crystal	space group	functional	static dielectric constant
Ba2V2O7	P-1, No. 2	r²SCAN	14